Task: estimate the DFT (r2SCAN) result for ZrNi4Sn (space group F-43m).
Answer: 5p-projected electron count per Sn site in the occupied bands 3.1 and EF-referenced center of mass of the occupied Sn 5p partial DOS -4.17 eV

Q: What does r2SCAN+U give for La12Ni6O25 (space group C222)?
A: The 5d-projected electron count per La site in the occupied bands is 1.2, the EF-referenced center of mass of the occupied La 5d partial DOS is -3.24 eV, the 4f-projected electron count per La site in the occupied bands is 0.2, the EF-referenced center of mass of the occupied La 4f partial DOS is -2.36 eV, the 3d-projected electron count per Ni site in the occupied bands is 8.1 and the EF-referenced center of mass of the occupied Ni 3d partial DOS is -3.64 eV.

Task: estimate the DFT (r2SCAN) result for Fe2Ni6Cu (space group C2/m).
Answer: 3d-projected electron count per Fe site in the occupied bands 6.6, EF-referenced center of mass of the occupied Fe 3d partial DOS -3.49 eV, 3d-projected electron count per Ni site in the occupied bands 8.8, EF-referenced center of mass of the occupied Ni 3d partial DOS -2.26 eV, 3d-projected electron count per Cu site in the occupied bands 9.7 and EF-referenced center of mass of the occupied Cu 3d partial DOS -3.26 eV

Task: estimate the r2SCAN+rVV10 result for C14H16CdN2O6 (space group P2_1/c).
Answer: 2p-projected electron count per C site in the occupied bands 2.7, barycentre of the filled part of the C 2p band referenced to the valence band edge Ev -4.82 eV, 2p-projected electron count per O site in the occupied bands 4.9 and barycentre of the filled part of the O 2p band referenced to the valence band edge Ev -3.28 eV

Task: estimate the r2SCAN+U result for Ni2CoTi3(PO4)6 (space group P1).
Answer: 3d-projected electron count per Ni site in the occupied bands 8.2, barycentre of the filled part of the Ni 3d band referenced to the valence band edge Ev -4.28 eV, 3d-projected electron count per Co site in the occupied bands 7.2, barycentre of the filled part of the Co 3d band referenced to the valence band edge Ev -2.18 eV, 3d-projected electron count per Ti site in the occupied bands 1.9 and barycentre of the filled part of the Ti 3d band referenced to the valence band edge Ev -5.51 eV

Task: estimate the r2SCAN+rVV10 result for K4NaCuO2S (space group P4/mmm).
Answer: 3p-projected electron count per S site in the occupied bands 5.3 and barycentre of the filled part of the S 3p band referenced to the valence band edge Ev -1.32 eV

Task: estimate the DFT (r2SCAN) result for La2Zn6Ge3 (space group P-62m).
Answer: 4s-projected electron count per Ge site in the occupied bands 1.5, EF-referenced center of mass of the occupied Ge 4s partial DOS -9.26 eV, 4p-projected electron count per Ge site in the occupied bands 3.6 and EF-referenced center of mass of the occupied Ge 4p partial DOS -3.24 eV

Task: estimate the DFT (r2SCAN) result for Cu2NiSi (space group I-4m2).
Answer: 3d-projected electron count per Cu site in the occupied bands 9.7, EF-referenced center of mass of the occupied Cu 3d partial DOS -3.71 eV, 3d-projected electron count per Ni site in the occupied bands 9.0, EF-referenced center of mass of the occupied Ni 3d partial DOS -2.08 eV, 3p-projected electron count per Si site in the occupied bands 3.3 and EF-referenced center of mass of the occupied Si 3p partial DOS -4.77 eV

Q: What does DFT (r2SCAN) give for BaNi2As4 (space group Fddd)?
A: The 5p-projected electron count per Ba site in the occupied bands is 6.0, the EF-referenced center of mass of the occupied Ba 5p partial DOS is -13.75 eV, the 3d-projected electron count per Ni site in the occupied bands is 8.9, the EF-referenced center of mass of the occupied Ni 3d partial DOS is -2.09 eV, the 4s-projected electron count per As site in the occupied bands is 1.7 and the EF-referenced center of mass of the occupied As 4s partial DOS is -11.46 eV.

Q: What does r2SCAN+rVV10 give for La6NiOs2Br3 (space group C2/m)?
A: The 5d-projected electron count per La site in the occupied bands is 2.1, the EF-referenced center of mass of the occupied La 5d partial DOS is -2.09 eV, the 4f-projected electron count per La site in the occupied bands is 0.2, the EF-referenced center of mass of the occupied La 4f partial DOS is -1.75 eV, the 3d-projected electron count per Ni site in the occupied bands is 8.9 and the EF-referenced center of mass of the occupied Ni 3d partial DOS is -1.79 eV.

Q: What does r2SCAN+rVV10 give for Rb3Ac2ScTe6 (space group C2/m)?
A: The 4p-projected electron count per Rb site in the occupied bands is 6.0, the barycentre of the filled part of the Rb 4p band referenced to the valence band edge Ev is -10.90 eV, the 3d-projected electron count per Sc site in the occupied bands is 1.6, the barycentre of the filled part of the Sc 3d band referenced to the valence band edge Ev is -1.46 eV, the 6d-projected electron count per Ac site in the occupied bands is 1.9 and the 5f-projected electron count per Ac site in the occupied bands is 0.4.

Q: What does DFT (r2SCAN) give for ScPd14In (space group P4/mmm)?
A: The 5p-projected electron count per In site in the occupied bands is 2.0 and the EF-referenced center of mass of the occupied In 5p partial DOS is -3.77 eV.

Task: estimate the DFT (r2SCAN) result for SmCu2Ge2 (space group I4/mmm).
Answer: 5d-projected electron count per Sm site in the occupied bands 2.3, EF-referenced center of mass of the occupied Sm 5d partial DOS -2.78 eV, 3d-projected electron count per Cu site in the occupied bands 9.7, EF-referenced center of mass of the occupied Cu 3d partial DOS -3.58 eV, 4s-projected electron count per Ge site in the occupied bands 1.4 and EF-referenced center of mass of the occupied Ge 4s partial DOS -9.29 eV

Q: What does DFT (r2SCAN) give for SrMg2Au4Zn (space group R-3m)?
A: The 5d-projected electron count per Au site in the occupied bands is 9.8, the EF-referenced center of mass of the occupied Au 5d partial DOS is -4.88 eV, the 3d-projected electron count per Zn site in the occupied bands is 10 and the EF-referenced center of mass of the occupied Zn 3d partial DOS is -7.81 eV.

Q: What does r2SCAN+U+rVV10 give for Sr2FeO3I (space group P4/nmm)?
A: The 3d-projected electron count per Fe site in the occupied bands is 5.7, the barycentre of the filled part of the Fe 3d band referenced to the valence band edge Ev is -5.53 eV, the 2p-projected electron count per O site in the occupied bands is 5.3, the barycentre of the filled part of the O 2p band referenced to the valence band edge Ev is -2.37 eV, the 5p-projected electron count per I site in the occupied bands is 5.6 and the barycentre of the filled part of the I 5p band referenced to the valence band edge Ev is -1.34 eV.

Task: estimate the DFT (r2SCAN) result for TaV2C2 (space group R-3m).
Answer: 5d-projected electron count per Ta site in the occupied bands 3.8, 3d-projected electron count per V site in the occupied bands 3.8, EF-referenced center of mass of the occupied V 3d partial DOS -2.56 eV, 2p-projected electron count per C site in the occupied bands 3.3 and EF-referenced center of mass of the occupied C 2p partial DOS -4.89 eV

Q: What does DFT (r2SCAN) give for BaNi4Ga2 (space group P4_2/mnm)?
A: The 4p-projected electron count per Ga site in the occupied bands is 2.6 and the EF-referenced center of mass of the occupied Ga 4p partial DOS is -2.87 eV.

Q: What does DFT (r2SCAN) give for Sc3SiN (space group Pm-3m)?
A: The 3d-projected electron count per Sc site in the occupied bands is 1.8, the EF-referenced center of mass of the occupied Sc 3d partial DOS is -2.69 eV, the 3p-projected electron count per Si site in the occupied bands is 3.4, the EF-referenced center of mass of the occupied Si 3p partial DOS is -3.04 eV, the 2p-projected electron count per N site in the occupied bands is 4.2 and the EF-referenced center of mass of the occupied N 2p partial DOS is -4.90 eV.

Q: What does DFT (r2SCAN) give for Gd4FeO4Se4 (space group C2/m)?
A: The 5d-projected electron count per Gd site in the occupied bands is 1.3, the EF-referenced center of mass of the occupied Gd 5d partial DOS is -3.50 eV, the 4f-projected electron count per Gd site in the occupied bands is 7.1, the EF-referenced center of mass of the occupied Gd 4f partial DOS is -4.17 eV, the 3d-projected electron count per Fe site in the occupied bands is 6.0 and the EF-referenced center of mass of the occupied Fe 3d partial DOS is -4.54 eV.

Task: estimate the DFT (r2SCAN) result for TiRh2Au (space group P4/mmm).
Answer: 3d-projected electron count per Ti site in the occupied bands 2.7, EF-referenced center of mass of the occupied Ti 3d partial DOS -2.51 eV, 4d-projected electron count per Rh site in the occupied bands 8.3, EF-referenced center of mass of the occupied Rh 4d partial DOS -2.54 eV, 5d-projected electron count per Au site in the occupied bands 9.5 and EF-referenced center of mass of the occupied Au 5d partial DOS -5.38 eV

Task: estimate the r2SCAN+rVV10 result for In3SbSe6 (space group P2_1/m).
Answer: 4p-projected electron count per Se site in the occupied bands 4.5 and barycentre of the filled part of the Se 4p band referenced to the valence band edge Ev -2.49 eV

Task: estimate the DFT (r2SCAN) result for Co2HfIn (space group Fm-3m).
Answer: 5p-projected electron count per In site in the occupied bands 2.7 and EF-referenced center of mass of the occupied In 5p partial DOS -3.40 eV

Task: estimate the r2SCAN+rVV10 result for C11H8Br3HgN3O (space group C2/m).
Answer: 5d-projected electron count per Hg site in the occupied bands 9.9, barycentre of the filled part of the Hg 5d band referenced to the valence band edge Ev -6.57 eV, 2p-projected electron count per C site in the occupied bands 2.6, barycentre of the filled part of the C 2p band referenced to the valence band edge Ev -5.19 eV, 2p-projected electron count per O site in the occupied bands 4.6 and barycentre of the filled part of the O 2p band referenced to the valence band edge Ev -3.12 eV

Task: estimate the DFT (r2SCAN) result for Sn6SiO8 (space group F-43m).
Answer: 5s-projected electron count per Sn site in the occupied bands 1.6, barycentre of the filled part of the Sn 5s band referenced to the valence band edge Ev -4.64 eV, 5p-projected electron count per Sn site in the occupied bands 1.2, barycentre of the filled part of the Sn 5p band referenced to the valence band edge Ev -3.48 eV, 3p-projected electron count per Si site in the occupied bands 0.9 and barycentre of the filled part of the Si 3p band referenced to the valence band edge Ev -5.67 eV

Task: estimate the r2SCAN+rVV10 result for C15H8Cl4N2O (space group P-1).
Answer: 2p-projected electron count per N site in the occupied bands 3.6, barycentre of the filled part of the N 2p band referenced to the valence band edge Ev -5.15 eV, 3p-projected electron count per Cl site in the occupied bands 5.1 and barycentre of the filled part of the Cl 3p band referenced to the valence band edge Ev -3.33 eV

Q: What does DFT (r2SCAN) give for Ni6GaGe (space group Fm-3m)?
A: The 3d-projected electron count per Ni site in the occupied bands is 8.8, the EF-referenced center of mass of the occupied Ni 3d partial DOS is -2.03 eV, the 4s-projected electron count per Ga site in the occupied bands is 1.3, the EF-referenced center of mass of the occupied Ga 4s partial DOS is -7.53 eV, the 4p-projected electron count per Ga site in the occupied bands is 2.5 and the EF-referenced center of mass of the occupied Ga 4p partial DOS is -4.37 eV.

Q: What does DFT (r2SCAN) give for KNa3Ag2As2 (space group Pm)?
A: The 3p-projected electron count per K site in the occupied bands is 6.0, the barycentre of the filled part of the K 3p band referenced to the valence band edge Ev is -14.17 eV, the 4d-projected electron count per Ag site in the occupied bands is 9.8, the barycentre of the filled part of the Ag 4d band referenced to the valence band edge Ev is -4.23 eV, the 4s-projected electron count per As site in the occupied bands is 1.8 and the barycentre of the filled part of the As 4s band referenced to the valence band edge Ev is -9.82 eV.

Task: estimate the DFT (r2SCAN) result for Mg2Pd3Zn4 (space group C2/m).
Answer: 4d-projected electron count per Pd site in the occupied bands 9.6, EF-referenced center of mass of the occupied Pd 4d partial DOS -3.25 eV, 3d-projected electron count per Zn site in the occupied bands 10 and EF-referenced center of mass of the occupied Zn 3d partial DOS -7.52 eV

Q: What does r2SCAN+rVV10 give for KZnBi (space group P6_3/mmc)?
A: The 6p-projected electron count per Bi site in the occupied bands is 4.5 and the EF-referenced center of mass of the occupied Bi 6p partial DOS is -1.85 eV.

Q: What does DFT (r2SCAN) give for La4IrSi3 (space group Pmm2)?
A: The 3p-projected electron count per Si site in the occupied bands is 2.8 and the EF-referenced center of mass of the occupied Si 3p partial DOS is -2.70 eV.

Q: What does DFT (r2SCAN) give for TlYSi2O6 (space group C2/c)?
A: The 3p-projected electron count per Si site in the occupied bands is 0.9, the barycentre of the filled part of the Si 3p band referenced to the valence band edge Ev is -4.84 eV, the 2p-projected electron count per O site in the occupied bands is 5.1 and the barycentre of the filled part of the O 2p band referenced to the valence band edge Ev is -2.95 eV.

Task: estimate the r2SCAN+U result for HoCrO3 (space group Pnma).
Answer: 5d-projected electron count per Ho site in the occupied bands 1.2, barycentre of the filled part of the Ho 5d band referenced to the valence band edge Ev -3.85 eV, 3d-projected electron count per Cr site in the occupied bands 4.1, barycentre of the filled part of the Cr 3d band referenced to the valence band edge Ev -2.29 eV, 2p-projected electron count per O site in the occupied bands 5.0 and barycentre of the filled part of the O 2p band referenced to the valence band edge Ev -3.31 eV